With r²SCAN+rVV10, we obtain for an m-ZrO₂ (1̄11) slab in vacuum (P21/c, 5 cation layers) (1 × (2 N replacing 3 O) per surface in a 44 Å² cell) (remark: the same calculation in HSE06 missed its lab check; the k-mesh can miss a band edge) an ionization energy from the bulk VBM averaged over both surfaces of 6.26 eV.

With r²SCAN+rVV10, we obtain for an isolated slab with 4 metal-atom layers built from bulk antipolar Pbca HfO₂ in the (010) orientation (orientation given in the axes of a 10.0 × 5.2 × 5.0 Å cell, both faces clean) (remark: not checked against measurements; it may have no barrier to the lower form; only metastable; the k-mesh can miss a band edge) an ionization energy averaged over both surfaces of 8.33 eV, a mean electron affinity of the two faces of 4.26 eV and a calculated Eg (counting any surface states) of 4.06 eV.

With r²SCAN+rVV10, we obtain for a free-standing (001) film of 6 cation layers cut from polar orthorhombic (Pca21) Hf0.5Zr0.5O2 (polar axis c, Hf and Zr in alternate planes, at -1.5% biaxial strain, bare, faces named by its polarization as cut) (remark: not checked against measurements; the film left that phase as it relaxed, and what it became depends on the search; the k-mesh can miss a band edge) an ionization energy (IE) of the surface toward which the polarization points of 7.47 eV, an ionisation energy I of the surface with negative bound charge of 7.48 eV, an electron affinity E_vac − EC on the side with positive bound polarization charge of 3.26 eV, an E_vac − E_CBM at the negative polar face of 3.26 eV and a calculated Eg (counting any surface states) of 4.22 eV.